According to rVV10, WMo3S8 (space group P-6m2) (remark: without LO-TO splitting) has a top optical phonon of 446 cm-1.
At the DFT (r2SCAN) level, monoclinic Cd2HgZnS4 (space group Cm, No. 8) (remark: without LO-TO splitting) shows a top optical phonon of 313 cm-1.
According to PET-OMat-S+D3(BJ) (machine-learned potential), trigonal HfSSe (space group P3m1, No. 156) (remark: without LO-TO splitting) has a top optical phonon of 321 cm-1.
At the DFT (PBEsol) level, tetragonal lithium metagallate (space group I-42d, No. 122) (remark: without LO-TO splitting) shows a top optical phonon of 683 cm-1.